Computed values

Compound & Symmetry & Case & Theory & Result & experiment \\
\hline
Cu2AgVTe4 & P-42m & - & DFT-PBEsol & arithmetic mean of the Voigt and Reuss shear moduli 15.54 GPa; polycrystalline Young's modulus (Hill) 39.72 GPa; max. Γ phonon freq. (computed cell) 280.2 cm^-1; VRH Poisson's ratio 0.278; longitudinal wave speed cL in a polycrystal 2.840 km s⁻¹; S-wave velocity of the polycrystalline material 1.574 km s⁻¹ & - \\
BeHgGeS₄ & No. 82 & - & SevenNet-0 (machine-learned potential) & arithmetic mean of the Voigt and Reuss shear moduli 19.59 GPa; polycrystalline Young's modulus (Hill) 50.75 GPa; C11 60.36 GPa; C12 29.12 GPa; C13 34.37 GPa; C33 55.60 GPa & - \\
Ti₅In & No. 189 & - & SevenNet-l3i5 (machine-learned potential) & arithmetic mean of the Voigt and Reuss shear moduli 7.31 GPa; polycrystalline Young's modulus (Hill) 21.44 GPa; C11 112.2 GPa; C12 110.4 GPa; C13 92.91 GPa; C33 148.9 GPa & - \\
ZrAuAl & No. 186 & - & PET-OMat-S (machine-learned potential) & arithmetic mean of the Voigt and Reuss shear moduli 61.78 GPa; polycrystalline Young's modulus (Hill) 157.5 GPa; C11 216.9 GPa; C12 93.81 GPa; C13 75.88 GPa; C33 148.6 GPa & - \\
Mg₃Hg₅S₅Te₃ & No. 156 & - & DFT-PBEsol & arithmetic mean of the Voigt and Reuss shear moduli 13.52 GPa; polycrystalline Young's modulus (Hill) 37.13 GPa; C11 69.70 GPa; C12 40.53 GPa; C13 35.84 GPa; C33 75.23 GPa & - \\
Ta₂MoN₃ & No. 190 & - & PET-OMat-S (machine-learned potential) & arithmetic mean of the Voigt and Reuss shear moduli 145.7 GPa; polycrystalline Young's modulus (Hill) 377.1 GPa; C11 466.8 GPa; C12 243.8 GPa; C13 182.0 GPa; C33 600.5 GPa & - \\
MgCd2S2Se & I-4m2 & - & DFT-PBEsol & arithmetic mean of the Voigt and Reuss shear moduli 16.89 GPa; polycrystalline Young's modulus (Hill) 46.12 GPa; C11 86.79 GPa; C12 36.73 GPa; C13 50.70 GPa & - \\
TiNi₄ & No. 87 & - & MACE-MPA-0 (machine-learned potential) & arithmetic mean of the Voigt and Reuss shear moduli 69.53 GPa; polycrystalline Young's modulus (Hill) 183.6 GPa; C11 240.7 GPa; C12 127.6 GPa; C13 138.2 GPa; C33 242.3 GPa & - \\
Mo₃Co₂Ni & No. 187 & - & SevenNet-0 (machine-learned potential) & arithmetic mean of the Voigt and Reuss shear moduli 31.86 GPa; polycrystalline Young's modulus (Hill) 91.79 GPa; C11 274.1 GPa; C12 251.9 GPa; C13 216.5 GPa; C33 418.6 GPa & - \\
BeO (beryllium monoxide) & No. 176 & - & DFT-PBEsol & arithmetic mean of the Voigt and Reuss shear moduli 98.36 GPa; polycrystalline Young's modulus (Hill) 248.1 GPa; ΔE relative to P42/mnm 53.68 meV per atom; VRH Poisson's ratio 0.261; longitudinal wave speed cL in a polycrystal 10.93 km s⁻¹ & BeO (P63mc): Young's modulus = 300 GPa (ceramic, sintered), longitudinal speed of sound = 11910 m/s (porosity 0.006); BeO (bromellite, P63mc): shear modulus = 161.8 GPa (ultrasonic); BeO (hexagonal, P63mc): Poisson's ratio = 0.26 (ceramic, 99.5% pure) \\
ZrFe3Co2 & Imm2 & - & EAM (force field) & arithmetic mean of the Voigt and Reuss shear moduli 79.84 GPa; polycrystalline Young's modulus (Hill) 211.3 GPa; max. Γ phonon freq. (computed cell) 462.4 cm^-1; VRH Poisson's ratio 0.324; longitudinal wave speed cL in a polycrystal 6.084 km s⁻¹; S-wave velocity of the polycrystalline material 3.107 km s⁻¹ & - \\
LaYO2 & R-3m & - & DFT-PBEsol & arithmetic mean of the Voigt and Reuss shear moduli 43.06 GPa; polycrystalline Young's modulus (Hill) 113.2 GPa; C11 149.2 GPa; C12 62.53 GPa; C13 71.81 GPa; C33 222.2 GPa & - \\
MgRhSb & No. 216 & - & PET-OMat-S (machine-learned potential) & arithmetic mean of the Voigt and Reuss shear moduli 32.72 GPa; polycrystalline Young's modulus (Hill) 87.68 GPa; C11 129.8 GPa; C12 71.88 GPa; C44 35.53 GPa; VRH Poisson's ratio 0.340 & - \\
TlPS2Se2 & P1 & - & PET-MAD-S 1.6 (machine-learned potential) & arithmetic mean of the Voigt and Reuss shear moduli 10.80 GPa; polycrystalline Young's modulus (Hill) 27.30 GPa; VRH Poisson's ratio 0.264; longitudinal wave speed cL in a polycrystal 2.714 km s⁻¹; S-wave velocity of the polycrystalline material 1.536 km s⁻¹; elastic Debye temperature θD 168.2 K & - \\
LaLuP₂ & No. 166 & - & PET-OMAD-S (machine-learned potential) & arithmetic mean of the Voigt and Reuss shear moduli 29.13 GPa; polycrystalline Young's modulus (Hill) 77.20 GPa; C11 109.4 GPa; C12 48.09 GPa; C13 63.58 GPa; C33 92.86 GPa & - \\
MgAl₂Se₂S₂ & No. 3 & - & PET-MAD-S 1.6+D3(BJ) (machine-learned potential) & arithmetic mean of the Voigt and Reuss shear moduli 25.47 GPa; polycrystalline Young's modulus (Hill) 65.34 GPa; max. Γ phonon freq. (computed cell) 469.0 cm^-1; excess enthalpy over a mechanical mixture of P4̄2m MgAl₂Se₄ and P4̄2m MgAl₂S₄ 3.149 meV per atom; VRH Poisson's ratio 0.283; longitudinal wave speed cL in a polycrystal 5.218 km s⁻¹ & - \\
Ta₃MoW₄ & No. 123 & - & PET-OMAD-S (machine-learned potential) & arithmetic mean of the Voigt and Reuss shear moduli 78.07 GPa; polycrystalline Young's modulus (Hill) 211.6 GPa; C11 356.2 GPa; C12 191.0 GPa; C13 188.0 GPa; C33 349.6 GPa & - \\
ZnRh₂Pt & No. 139 & - & MACE-MPA-0 (machine-learned potential) & arithmetic mean of the Voigt and Reuss shear moduli 81.57 GPa; polycrystalline Young's modulus (Hill) 217.2 GPa; C11 275.3 GPa; C12 177.3 GPa; C13 182.4 GPa; C33 302.4 GPa & - \\
Cd₆Se₃TeS₂ & No. 157 & - & PET-MAD-S 1.6 (machine-learned potential) & arithmetic mean of the Voigt and Reuss shear moduli 14.37 GPa; polycrystalline Young's modulus (Hill) 39.32 GPa; max. Γ phonon freq. (computed cell) 270.4 cm^-1; excess enthalpy over a mechanical mixture of P3m1 Cd₂SeTe and P3m1 Cd₂SeS -2.404 meV per atom; VRH Poisson's ratio 0.368; longitudinal wave speed cL in a polycrystal 3.587 km s⁻¹ & - \\
Y₂NiZnC & No. 123 & - & MACE-MPA-0 (machine-learned potential) & arithmetic mean of the Voigt and Reuss shear moduli 40.13 GPa; polycrystalline Young's modulus (Hill) 103.7 GPa; C11 136.1 GPa; C12 34.13 GPa; C13 48.63 GPa; C33 244.1 GPa & - \\
CdCu₆Si & No. 187 & - & PET-MAD-S 1.6 (machine-learned potential) & arithmetic mean of the Voigt and Reuss shear moduli 48.10 GPa; polycrystalline Young's modulus (Hill) 128.3 GPa; C11 186.3 GPa; C12 99.46 GPa; C13 91.15 GPa; C33 226.7 GPa & - \\
Fe₆GaGe & No. 123 & - & MACE-MPA-0 (machine-learned potential) & arithmetic mean of the Voigt and Reuss shear moduli 55.63 GPa; polycrystalline Young's modulus (Hill) 149.4 GPa; C11 188.2 GPa; C12 144.0 GPa; C13 145.3 GPa; C33 182.8 GPa & - \\
LiAg2SbS4 & I-4 & - & PET-OMat-S (machine-learned potential) & arithmetic mean of the Voigt and Reuss shear moduli 12.88 GPa; polycrystalline Young's modulus (Hill) 34.77 GPa; C11 50.17 GPa; C12 35.83 GPa; C13 32.51 GPa; C33 46.20 GPa & - \\
Hg4S3Se & Pmm2 & - & DFT-PBEsol & arithmetic mean of the Voigt and Reuss shear moduli 15.13 GPa; polycrystalline Young's modulus (Hill) 41.75 GPa; VRH Poisson's ratio 0.380; longitudinal wave speed cL in a polycrystal 3.173 km s⁻¹; S-wave velocity of the polycrystalline material 1.397 km s⁻¹; elastic Debye temperature θD 158.2 K & - \\
CoCu & No. 38 & - & MACE-MPA-0 (machine-learned potential) & arithmetic mean of the Voigt and Reuss shear moduli 62.08 GPa; polycrystalline Young's modulus (Hill) 164.1 GPa; VRH Poisson's ratio 0.321; longitudinal wave speed cL in a polycrystal 5.149 km s⁻¹; S-wave velocity of the polycrystalline material 2.642 km s⁻¹; elastic Debye temperature θD 391.1 K & - \\
CaMg2AsP & P-3m1 & 2 + 2 superlattice & PET-MAD-S 1.6 (machine-learned potential) & arithmetic mean of the Voigt and Reuss shear moduli 42.44 GPa; polycrystalline Young's modulus (Hill) 100.7 GPa; C11 115.8 GPa; C12 31.50 GPa; C13 24.44 GPa; C33 93.29 GPa & - \\
ZrNbFe₂ & No. 123 & - & PET-OMat-S (machine-learned potential) & arithmetic mean of the Voigt and Reuss shear moduli 53.10 GPa; polycrystalline Young's modulus (Hill) 143.5 GPa; C11 257.7 GPa; C12 105.5 GPa; C13 118.6 GPa; C33 250.5 GPa & - \\
Sr₃CaN₂Br₂ & No. 6 & - & DFT-PBEsol & arithmetic mean of the Voigt and Reuss shear moduli 31.22 GPa; polycrystalline Young's modulus (Hill) 78.08 GPa; max. Γ phonon freq. (computed cell) 413.8 cm^-1; excess enthalpy over a mechanical mixture of R3̄m Sr₂NBr and R3̄m Ca₂NBr 11.54 meV per atom; VRH Poisson's ratio 0.250; longitudinal wave speed cL in a polycrystal 4.591 km s⁻¹ & - \\
MnCoGa & No. 107 & - & PET-OMat-S (machine-learned potential) & arithmetic mean of the Voigt and Reuss shear moduli 52.04 GPa; polycrystalline Young's modulus (Hill) 138.0 GPa; C11 156.7 GPa; C12 123.1 GPa; C13 111.1 GPa; C33 187.5 GPa & - \\
Ta₃W₅ & No. 119 & - & PET-OMAD-S (machine-learned potential) & arithmetic mean of the Voigt and Reuss shear moduli 85.47 GPa; polycrystalline Young's modulus (Hill) 230.1 GPa; C11 363.3 GPa; C12 191.9 GPa; C13 193.7 GPa; C33 356.3 GPa & - \\
GaAl2N3 & Cmc21 & - & DFT-PBEsol & arithmetic mean of the Voigt and Reuss shear moduli 115.3 GPa; polycrystalline Young's modulus (Hill) 289.7 GPa; VRH Poisson's ratio 0.256; calculated Vickers hardness (empirical relation) 17.41 GPa; longitudinal wave speed cL in a polycrystal 9.082 km s⁻¹ & - \\
Ca₂PbSnO₆ & No. 14 & - & MACE-MPA-0 (machine-learned potential) & arithmetic mean of the Voigt and Reuss shear moduli 62.37 GPa; polycrystalline Young's modulus (Hill) 162.0 GPa; max. Γ phonon freq. (computed cell) 633.5 cm^-1; VRH Poisson's ratio 0.298; longitudinal wave speed cL in a polycrystal 5.932 km s⁻¹; S-wave velocity of the polycrystalline material 3.179 km s⁻¹ & - \\